Within DFT (r2SCAN), BaCaCu8P4 in C2/m, #12 (+1.5% (100) biaxial strain) is found to have an atomic volume of 16.7 A^3/atom.
Within HISS, TiRhAuSn in F-43m, #216 is found to have a calculated bandgap of 0.00 eV.